(100) orthorhombic CdHgZn₃Se₅ surface in Imm2, #44, film thickness 4.1 Å
functional: r2SCAN
remark: doubtful: it includes the strain energy of another functional's geometry
specific surface energy: 0.28 J/m^2

InGa2BAs4 in Cm, (010) surface, 7.8 Å film
functional: r2SCAN
EA: 4.12 eV

hexagonal NaH₃PNO₃ in P6₃, #173
functional: LDA
calculated widest band gap in the vicinity of the Fermi level: 5.115 eV
calculated gap between the highest occupied and lowest unoccupied levels: 5.115 eV

monoclinic In₃AlP₂Sb₂ in Pm, #6, Sn_P (next to 1 Al and 3 In), substitution level 1/8
functional: r2SCAN
length of lattice vector a: 6.183 Å
unit cell dimension b: 4.280 Å
c-axis lattice parameter: 8.776 Å
average bond length at the dopant site (4 nearest neighbors): 2.703 Å
atomic volume change ΔΩ/Ω_0: 1.966 %

HInO2 in P213, neutral H vacancy, 64-atom cell, from the pure elements
functional: LDA
remark: doubtful: it includes the strain energy of another functional's geometry
defect formation enthalpy ΔH_f: 3.13 eV

trigonal Zr₅Te₆ in P-3m1, #164, Y_Zr (site 1 of 4), substitution level 1/15
functional: r2SCAN
ΔE_sub: -0.67 eV

cubic LaScZn₄ in F-43m, #216, Sc_La⁰, 24 atoms/cell
functional: LDA
N(E) within ~0.4 eV of E_F: 0.821 states/eV per atom

orthorhombic Ba₆Au₂Al in Fmmm, #69
functional: WC
N(E) within ~0.4 eV of E_F: 0.826 states/eV per atom

rhombohedral LiHoSe₂ in R-3m, #166
functional: HISS
total magnetic moment per atom: 1.00 Bohr magnetons per atom

rhombohedral Sc₂TeS in R3m, #160
functional: v2-sregTM
N(E) within ~0.2 eV of E_F: 0.236 states/eV per atom
Fermi-surface average of v_F: 2.784 10⁵ m/s

WV2O6 in P42/mnm, Cl substituting for O (site 1 of 2), 1 in 24
functional: r2SCAN
length of lattice vector a: 4.701 Å
c-axis lattice parameter: 8.878 Å
average bond length at the dopant site (3 nearest neighbors): 2.312 Å
atomic volume change ΔΩ/Ω_0: 3.578 %

rhombohedral Mg₅Ni₃O₈ in R-3m, #166
functional: TASK
calculated widest band gap in the vicinity of the Fermi level: 2.384 eV
calculated gap between the highest occupied and lowest unoccupied levels: 2.384 eV

CaNiIn2 in Cmcm, (001) surface, 11.3 Å film
functional: r²SCAN+rVV10
vacuum work function: 4.21 eV

orthorhombic MgCdSTe in I2₁2₁2₁, #24, Cl_S, substitution level 1/8
functional: HSE06
remark: doubtful: it includes the strain energy of another functional's geometry
ΔE_sub: 0.89 eV

ZrRu17 in P-6m2, far pair
functional: r2SCAN
remark: doubtful
defect pairing energy (negative when pairing is favourable): 0.168 eV

CaPbO3 in Pnma, (001) surface, 11.3 Å film
functional: HISS
EA: 5.14 eV